- Mo(N(CH3)2)4 adsorbed on Mo(321) precovered with 10.8 NH per nm², lateral cell area: 1.67 nm²: optB88-vdW//rev-vdW-DF2 (remark: the same calculation in rev-vdW-DF2 missed its lab check on clean surfaces) binding energy to the surface (negative if bound) -0.89 eV
- I atom adsorbed on Ru(0001) precovered with 1.9 methylcyclopentadienyl (MeCp) groups per nm², lateral cell area: 1.59 nm²: optB88-vdW//rev-vdW-DF2 (remark: the same calculation in rev-vdW-DF2 missed its lab check on clean surfaces) binding energy to the surface (negative if bound) -3.60 eV
- RhF6 on Zn-precovered Rh(111) (15.9 Zn/nm²), lateral cell area: 1.01 nm²: RPBE//rev-vdW-DF2 (remark: the same calculation in rev-vdW-DF2 missed its lab check on clean surfaces; it may split as it lands) binding energy to the surface (negative if bound) -3.88 eV
- H2O adsorbate on Ir(111) precovered with ethylcyclopentadienyl at an areal density of 1.9 nm⁻², lateral cell area: 1.61 nm²: r2SCAN+rVV10//rev-vdW-DF2 (remark: the same calculation in rev-vdW-DF2 missed its lab check on clean surfaces) binding energy to the surface (negative if bound) -0.57 eV